Calculated properties

Compound  Symmetry  Functional  Result
YSc2Ru  No. 123  r2SCAN meta-GGA  real permittivity ε′ at 633 nm 0.47; absorptive part ε2 of the complex permittivity for 633 nm light 16
Mn5Ge3Br16  No. 8  r2SCAN+U+rVV10  average volume per atom 27.8 Å³/atom
ScZrPd2  No. 225  r2SCAN meta-GGA  real permittivity ε′ at 633 nm -7.1; absorptive part ε2 of the complex permittivity for 633 nm light 8.6
TiNiP2  No. 129  r2SCAN meta-GGA  R at λ = 450 nm 58 %; R at λ = 550 nm 59 %; R at λ = 633 nm 59 %; R at λ = 650 nm 59 %
NaRuO4  No. 88  r2SCAN meta-GGA  enthalpy of formation -1.17 eV per atom
Fr3AuI6  Immm  r2SCAN+rVV10  enthalpy of formation -1.07 eV per atom
V2OF5  No. 1  r2SCAN+U  elastic constant C45 -5.8 GPa; elastic constant C46 -4.0 GPa; elastic constant C56 32.2 GPa
Y3Mg4S8  No. 12  r2SCAN meta-GGA  density of electronic states at εF 0.15 per eV per atom